| Crystal | Symmetry | Method | K_0 [GPa] | lab value |
|---|---|---|---|---|
| monoclinic Ga6P3SbAs2 | C2 | PET-OMAD-S (machine-learned potential) | 68 | - |
| SnGeSi2O8 | C2 | DFT-PBEsol | 14 | - |
| orthorhombic Ga4AlP3As2 | Imm2 | PET-MAD-S 1.6+D3(BJ) (machine-learned potential) | 75 | - |
| monoclinic CaY2Se4 | P2/m | PET-OMat-S (machine-learned potential) | 40 | - |
| monoclinic Ge5Si9 | C2 | PET-MAD-S 1.6 (machine-learned potential) | 81 | - |
| orthorhombic In2Al2As2PSb | Amm2 | PET-OMAD-S (machine-learned potential) | 58 | - |
| CdSnP2 | R3m | MACE-MPA-0 (machine-learned potential) | 53 | - |
| monoclinic Pb2Cd2Sn2TeSe5 | Cm | PET-OMat-S (machine-learned potential) | 37 | - |
| monoclinic TaNbW2 | P2/m | MACE-MPA-0 (machine-learned potential) | 288 | - |
| rhombohedral ScAlO3 | R3c | DFT-PBEsol | 190 | ScAlO3 (orthorhombic perovskite, Pnma): bulk modulus = 218 GPa (298 K) |
| monoclinic Tl3Al2GaSe5Te | Cm | PBE+D3(BJ) | 26 | - |
| AlIn2Ga3P6 | Cm | PET-MAD-S 1.6 (machine-learned potential) | 73 | - |
| orthorhombic Zr4Co2FeNiIn2 | Amm2 | PET-OMat-S (machine-learned potential) | 123 | - |
| trigonal Bi3Te2Se | P3m1 | MACE-MPA-0+D3(BJ) (machine-learned potential) | 42 | - |
| Sn2S3Te | R-3m | MACE-MPA-0+D3(BJ) (machine-learned potential) | 42 | - |
| tetragonal CsPbBr2Cl | P4/mmm | PET-OMAD-S (machine-learned potential) | 22 | - |
| rhombohedral YScAl2O6 | R3 | DFT (LDA) | 198 | - |
| hexagonal AlGa2B3N3P3 | P-62m | PBE+D3(BJ) | 81 | - |
| monoclinic Ir4Pd4Ge3Si5 | Pm | PET-OMat-S (machine-learned potential) | 162 | - |
| trigonal Hg2SSe | P3m1 | PET-OMat-S (machine-learned potential) | 45 | - |
| hexagonal Nb3CN2 | P-6m2 | SevenNet-l3i5 (machine-learned potential) | 309 | - |
| rhombohedral Au3SbS3 | R3c | SevenNet-l3i5 (machine-learned potential) | 20 | - |
| monoclinic Cd5ZnSSe5 | Cm | RPBE | 43 | - |
| triclinic CdHg3Zn2Te6 | P1 | PET-MAD-S 1.6 (machine-learned potential) | 42 | - |